compound  space group  case  functional  average nearest-neighbor distance [Å]  slab thickness d between the centres of the outermost atoms [Å]  minimum atomic pair distance r_min [Å]
wurtzite AgBr  P63mc  (11-20) surface, 13.1 Å film  DFT (PBEsol)  2.602  10.84  2.581